First-principles data

* amorphous InGaZnO4 of low density (5.53 g/cm³), 10 O atoms (those within 4 Å of the defect) at an O vacancy (charge 0; the missing O was bonded to 2 In and 1 Ga; nearest metals In at 1.9 Å, In at 2.0 Å, Ga at 2.9 Å, Zn at 3.9 Å and Zn at 4.0 Å): r2SCAN (remark: not checked against measurements; a learned potential made the glass) site-averaged initial-state O 1s CLBE shift relative to the same sites without the defect -0.14 eV
* adsorbed TiI4 on the Si-terminated (111) surface of C54-phase TiSi2 at a preadsorbed Si coverage of 8.8 atoms nm⁻², 1.36 nm² surface supercell: optB88-vdW//rev-vdW-DF2 (remark: the same calculation in rev-vdW-DF2 missed its lab check on clean surfaces; an adsorbed state may be short-lived) ΔE_ads relative to the clean surface (positive = weaker adsorption) 0.40 eV